DFT results

Compound  Symmetry  Theory  Remark  Result  measured
Fe2GeO5  P1  r²SCAN+U  -  net magnetic moment 0.6 μB per atom  -
Tm2O2Se  P63/mmc  DFT (r2SCAN)  -  formation energy -3.5 eV per atom  -
Cs2LiAuI6  I4/mmm  DFT (r2SCAN)  -  net magnetic moment 0.0 μB per atom  -
GeO2  Cmmm  hybrid DFT (HSE06)  -  formation energy -1.5 eV per atom  GeO2 (hexagonal, P3121): formation enthalpy = -552.3 kJ/mol (298 K)
Tl2MnPt3S6  P-3m1  DFT (r2SCAN)  -  volume 22 Å³ per atom  -
TiTaO4  P2/c  DFT (r2SCAN)  the magnetic order is undecided  largest atomic moment 0.67 μB; magnetisation 0.17 T; size of the spin polarisation at Fermi level 100 %; lead of parallel spins over the best other order 1 meV per magnetic atom  -
Tl2YCuTe3  P6_3/mmc  hybrid DFT (HSE06)  -  computed least direct gap 1.53 eV  -
MnF4  Cmce  r²SCAN+U  -  density 3.72 g/cm³  -
LiIrP2  P6_3/mmc  DFT (r2SCAN)  -  volume 14 Å³ per atom  -
K2CdO2  I4/mmm  hybrid DFT (HSE06)  -  computed band gap 3.1 eV  -
LiNbIrGa  F-43m  DFT (r2SCAN)  -  formation energy -0.7 eV per atom  -
Cs2AgIrF6  Fm-3m  DFT (r2SCAN)  -  density 6.41 g/cm³; energy above competing phases 36 meV/atom; cohesive energy 3.83 eV/atom  -
FeVO3  Cc  r²SCAN+U  -  net magnetic moment 0.0 μB per atom  FeVO3 (phase not stated): saturation moment per atom = 0.03 μB (4.2 K, at 11 kG, weak net moment, vibrating coil magnetometer)
Na2LiNiSbO5  P-1  a learned potential, on a structure that the potential relaxed and DFT didn't  -  volume by a learned potential, on a structure that it relaxed and DFT didn't 10.50 Å³ per atom; formation energy by a learned potential, on a structure that it relaxed and DFT didn't -1.846 eV per atom; energy above rivals by a learned potential, on a structure that it relaxed and DFT didn't 24 meV per atom  -
sulvanite Cu3NbTe4  P-43m  r²SCAN+rVV10  -  formation energy -0.3 eV per atom  -
Ti2RuOs3Ge2  P4/nmm  DFT (r2SCAN)  -  formation energy -0.5 eV per atom  -
K2SbF5  Cmcm  r²SCAN+rVV10  -  computed band gap 5.3 eV  -
bismuth pentafluoride  C2/c  hybrid DFT (HSE06)  -  computed band gap 3.8 eV  -
GaSeBr  Pmn2_1  r²SCAN+rVV10  -  computed least direct gap 2.61 eV  -
Ce2U5O13  R-3m  r²SCAN+U  the magnetic order is undecided  net magnetic moment 0.5 μB per atom  -
BaNi2Ge2  Pnma  r²SCAN+rVV10  -  volume 20 Å³ per atom  -
K4Y3U2S10  R-3m  DFT (r2SCAN)  -  volume 27 Å³ per atom  -
Cs2Pt3Se4  Fmmm  DFT (PBE)  -  formation energy -0.7 eV per atom  -
LaCoH6  R-3m  derived from G0W0 from HSE06  -  narrowing of HSE06's gap by G0W0 -0.16 eV  -
Na2AgF4  P2_1/c  DFT (r2SCAN)  -  density 3.75 g/cm³; cohesive energy 3.47 eV/atom  -
vacancy-ordered double perovskite Rb2ZrCl6  Fm-3m  hybrid DFT (HSE06)  -  computed least direct gap 4.84 eV  -
ordered SrZrTe0.5Se2.5  P2_1/m  r²SCAN+D3  -  volume 27 Å³ per atom  -
La2ReO6  P2_1/c  DFT (PBEsol)  -  volume 15 Å³ per atom  -
Cs2CaSi4  P2_1/m  hybrid DFT (HSE06)  -  computed band gap 2.0 eV  -
MnThI6  R3  r²SCAN+rVV10  -  density 5.31 g/cm³; energy above competing phases 16 meV/atom; cohesive energy 3.48 eV/atom  -
BeCoSiO4  I-4  r²SCAN+U  -  largest atomic moment 2.54 μB; magnetisation 0.00 T; lead of parallel spins over the best other order -2.4 meV per magnetic atom  -
Na4Ag6Hg2S7  Fmm2  DFT (r2SCAN)  -  density 5.46 g/cm³; energy above competing phases 36 meV/atom; cohesive energy 2.79 eV/atom  -